DFT results

- amorphous HfO2 with 6.7 OH/nm², reaction O-H* + Hf(MeCp)2Me2 → O-Hf(MeCp)2Me* + CH4 (Hf(MeCp)2Me2 = dimethylbis(methylcyclopentadienyl)hafnium) at a full inhibitor layer of acetylacetone (enol) (bound by Hacac + OH* → C5H7O2* + H2O; 3.3 per nm²), less one molecule per cell,, supercell area of 1.19 nm²: r2SCAN+rVV10 (remark: a surface atom is drawn up, over an unknown barrier; an unconfirmed saddle; one patch of a glass that a learned potential made) TS bond length of the reacting H–C pair 1.42 Å, TS bond length of the reacting Hf–O pair 2.28 Å, TS bond length of the reacting O–H pair 1.16 Å, TS bond length of the reacting Hf–C pair 2.53 Å
- a-Si3N4 with 4.3 NH2/nm² and 4.3 NH/nm², reaction N-H* + Ru(EtCp)2 → N-Ru(EtCp)* + EtCpH (Ru(EtCp)2 = bis(ethylcyclopentadienyl)ruthenium) at a full inhibitor layer of phenol (bound by phenol → C6H5O* + H*; 1.7 per nm²), supercell area of 1.16 nm²: r2SCAN+rVV10 (remark: one patch of a glass that a learned potential made; the slab has a lower form) TS bond length of the reacting H–C pair 1.34 Å, TS bond length of the reacting Ru–N pair 2.15 Å, TS bond length of the reacting N–H pair 1.39 Å, shortest reacting Ru–C distance at the TS (of 5) 2.17 Å, reacting Ru-C distance at the transition state, longest of 5 3.24 Å
- amorphous SiO2 with 4.1 OH/nm², reaction O-H* + Ru(tmm)(CO)3 → O-Ru(CO)3(tmm·H)* (Ru(tmm)(CO)3 = tricarbonyl(trimethylenemethane)ruthenium) at a full inhibitor layer of 1,3-diisopropylimidazol-2-ylidene (bound by IiPr + H* → C9H17N2*; 0.7 per nm²), supercell area of 1.45 nm²: r2SCAN+rVV10 (remark: one patch of a glass that a learned potential made; the slab has a lower form) TS bond length of the reacting H–C pair 1.89 Å, TS bond length of the reacting Ru–O pair 2.77 Å, TS bond length of the reacting O–H pair 0.99 Å, TS bond length of the reacting Ru–C pair 3.11 Å